{"formula": "tetragonal ordered Sn0.1Si0.9", "sg": "I-4m2, no. 119", "case": "Sb_Sn defect, sublattice concentration 1/5", "xc": "PBEsol", "a-axis length [Å]": 3.917, "c-axis lattice parameter [Å]": 27.75, "average distance from the impurity site to the 4 nearest atoms [Å]": 2.568, "per-atom volume change ΔV/V_0 [%]": -0.232}
{"formula": "alpha-calcium", "lab value": "a = 5.58 Å, density 1.55 g/cm³ (fc cubic, 293 K)", "xc": "PBEsol", "a-axis length [Å]": 5.456, "mass per unit volume [g/cm3]": 1.639, "mean nearest-neighbour (NN) spacing [Å]": 3.858, "mean bond length at the Ca site for 12-fold coordination [Å]": 3.858}